Crystal & Symmetry & System & Functional & Remark & Result \\
\hline
TiSi$_2$ & Cmcm & Cr dissolved, chemical-potential range limited by precipitation of the pure elements or by vacancies forming spontaneously, without other compounds as competing phases & DFT (r2SCAN) & not checked against measurements & equilibrium activation energy of diffusion as an interstitial, from its most stable site (Ti-rich) 5.01 eV; equilibrium activation energy of diffusion as an interstitial, from its most stable site (Si-rich) 4.76 eV \\
W & Pm-3n & dissolved Fe & optB86b-vdW on r²SCAN geometries & the same calculation in r2SCAN missed its lab check & equilibrium activation energy of diffusion as an interstitial, from its most stable site 4.81 eV \\
Ni$_3$Si & Pm$\bar{3}$m & Ga dissolved, chemical-potential range limited by precipitation of the pure elements or by vacancies forming spontaneously, without other compounds as competing phases & optB86b-vdW on r²SCAN geometries & not checked against measurements & equilibrium activation energy of diffusion as an interstitial, from its most stable site (Ni-rich) 5.27 eV; equilibrium activation energy of diffusion as an interstitial, from its most stable site (Si-rich) 4.45 eV \\
Mo$_2$C & Pbcn & Be dissolved, chemical-potential range limited by precipitation of the pure elements or by vacancies forming spontaneously, without other compounds as competing phases & RPBE on r²SCAN geometries & not checked against measurements & equilibrium activation energy of diffusion as an interstitial, from its most stable site (Mo-rich) 2.41 eV; equilibrium activation energy of diffusion as an interstitial, from its most stable site (C-rich) 2.69 eV \\
Nb$_4$N$_3$ & I4/mmm & Pt dissolved, chemical-potential range limited by precipitation of the pure elements or by vacancies forming spontaneously, without other compounds as competing phases & optB86b-vdW on r²SCAN geometries & not checked against measurements & equilibrium activation energy of diffusion as an interstitial, from its most stable site (Nb-rich) 4.18 eV; equilibrium activation energy of diffusion as an interstitial, from its most stable site (N-rich) 6.19 eV \\
Mo$_3$Si & Pm$\bar{3}$n & Be dissolved, chemical-potential range limited by precipitation of the pure elements or by vacancies forming spontaneously, without other compounds as competing phases & optB86b-vdW on r²SCAN geometries & not checked against measurements & equilibrium activation energy of diffusion as an interstitial, from its most stable site (Mo-rich) 4.77 eV; equilibrium activation energy of diffusion as an interstitial, from its most stable site (Si-rich) 3.55 eV \\
NiSi2 & Fm-3m & dissolved Li, rich limits set by the pure elements or spontaneous vacancies, ignoring other compounds & RPBE on r²SCAN geometries & not checked against measurements & equilibrium activation energy of diffusion as an interstitial, from its most stable site (Ni-rich) 3.87 eV; equilibrium activation energy of diffusion as an interstitial, from its most stable site (Si-rich) 3.40 eV \\
HfC & Fm$\bar{3}$m & Ag dissolved, chemical-potential range limited by precipitation of the pure elements or by vacancies forming spontaneously, without other compounds as competing phases & DFT (r2SCAN) & not checked against measurements & equilibrium activation energy of diffusion as an interstitial, from its most stable site (Hf-rich) 7.09 eV; equilibrium activation energy of diffusion as an interstitial, from its most stable site (C-rich) 5.64 eV \\
HfB$_2$ & P6/mmm & Co dissolved, chemical-potential range limited by precipitation of the pure elements or by vacancies forming spontaneously, without other compounds as competing phases & RPBE on r²SCAN geometries & not checked against measurements; may not be converged with the cell's size; this route is in doubt & equilibrium activation energy of diffusion as an interstitial, from its most stable site (Hf-rich) 7.03 eV; equilibrium activation energy of diffusion as an interstitial, from its most stable site (B-rich) 6.87 eV \\
RhSi & Pnma & Na dissolved, chemical-potential range limited by precipitation of the pure elements or by vacancies forming spontaneously, without other compounds as competing phases & RPBE on r²SCAN geometries & not checked against measurements & equilibrium activation energy of diffusion as an interstitial, from its most stable site (Rh-rich) 3.80 eV; equilibrium activation energy of diffusion as an interstitial, from its most stable site (Si-rich) 3.48 eV \\
MoC & P$\bar{6}$m2 & Ti dissolved, chemical-potential range limited by precipitation of the pure elements or by vacancies forming spontaneously, without other compounds as competing phases & PBEsol on r²SCAN geometries & not checked against measurements & equilibrium activation energy of diffusion as an interstitial, from its most stable site (Mo-rich) 9.05 eV; equilibrium activation energy of diffusion as an interstitial, from its most stable site (C-rich) 9.51 eV \\
RuSi & Pm$\bar{3}$m & Ti dissolved, chemical-potential range limited by precipitation of the pure elements or by vacancies forming spontaneously, without other compounds as competing phases & PBEsol on r²SCAN geometries & not checked against measurements & equilibrium activation energy of diffusion as an interstitial, from its most stable site (Ru-rich) 9.35 eV; equilibrium activation energy of diffusion as an interstitial, from its most stable site (Si-rich) 8.43 eV \\
ZrSi$_2$ & Cmcm & Ge dissolved, chemical-potential range limited by precipitation of the pure elements or by vacancies forming spontaneously, without other compounds as competing phases & optB86b-vdW on r²SCAN geometries & not checked against measurements & equilibrium activation energy of diffusion as an interstitial, from its most stable site (Zr-rich) 5.52 eV; equilibrium activation energy of diffusion as an interstitial, from its most stable site (Si-rich) 4.52 eV \\
IrSi & Pnma & Ge dissolved, chemical-potential range limited by precipitation of the pure elements or by vacancies forming spontaneously, without other compounds as competing phases & RPBE on r²SCAN geometries & not checked against measurements; a lower, disordered structure isn't counted; this route is in doubt & equilibrium activation energy of diffusion as an interstitial, from its most stable site (Ir-rich) 3.85 eV; equilibrium activation energy of diffusion as an interstitial, from its most stable site (Si-rich) 2.69 eV \\
Zr & P6$_3$/mmc & Mn dissolved & optB86b-vdW on r²SCAN geometries & the same calculation in r2SCAN missed its lab check & equilibrium activation energy of diffusion as an interstitial, from its most stable site 0.78 eV \\